r²SCAN predicts that the (100) surface plane of tantalum germanide TaGe (P2_13, #198) has a γ_surf of 2.01 J/m2.

HSE06 gives LiAsO3 (R3c, #161) a formation energy per atom of -1.46 eV/atom.